First-principles data

Task: estimate the PET-OMat-S (machine-learned potential) result for the (001) surface of Fe2TeO6 in P42/mnm (4.5 Å film) (remark: not the ground state).
Answer: surface energy 1.46 J m⁻²

Task: estimate the DFT-PBEsol result for the (010) surface plane of Cu2Ni in Immm (film thickness 3.5 Å).
Answer: surface energy 2.12 J m⁻²

Task: estimate the MACE-MPA-0 (machine-learned potential) result for the (0001) surface plane of calcium stannate (CaSnO3) in R-3 (film thickness 5.1 Å).
Answer: surface energy 0.84 J m⁻²

Task: estimate the DFT-PBEsol result for the (001) surface plane of B20 manganese monosilicide (film thickness 4.5 Å).
Answer: surface energy 2.43 J m⁻²

Task: estimate the PET-MAD-S 1.6 (machine-learned potential) result for the (100) surface plane of AsPRu2 in Pmn2_1 (film thickness 8.0 Å).
Answer: surface energy 1.50 J m⁻²

Q: What does PET-OMAD-S (machine-learned potential) give for the (001) surface plane of CoNiSi2 in P2_1 (film thickness 4.4 Å)?
A: The surface energy is 1.50 J m⁻².

In experiments on Cr (bcc, Im-3m), the mean surface energy is 2.2 J/m².
Q: What does DFT-PBEsol give for the (110) surface plane of α-chromium (film thickness 8.0 Å) (remark: doubtful)?
A: The surface energy is 3.62 J m⁻².

Task: estimate the PBE+D3(BJ) result for the (100) surface plane of FLaTe in P4/nmm (film thickness 10.6 Å) (remark: doubtful: it includes the strain energy of another functional's geometry).
Answer: surface energy 0.82 J m⁻²

Q: What does DFT-PBE give for the (11-20) surface plane of FeMnTe2 in P-3m1 (film thickness 4.1 Å)?
A: The surface energy is 0.27 J m⁻².

Task: estimate the DFT-PBEsol result for the (001) surface plane of orthorhombic calcium bromide (film thickness 4.3 Å).
Answer: surface energy 0.23 J m⁻²

Task: estimate the DFT (LDA) result for the (010) surface of Cd3ZnS2Se2 in Cm (4.1 Å film) (remark: doubtful: it includes the strain energy of another functional's geometry).
Answer: surface energy 0.47 J m⁻²

Q: What does MACE-MPA-0 (machine-learned potential) give for the (100) surface plane of Ag3Cd in Pnnm (film thickness 7.5 Å)?
A: The surface energy is 0.67 J m⁻².